Calculated properties

According to r2SCAN+rVV10, Cs6Pb8Tl (R-3, #148) has a magnetic moment of 0.0 μB per atom.
According to r²SCAN, HfO35Ta15 (Amm2, #38) has a magnetic moment of 0.0 μB per atom.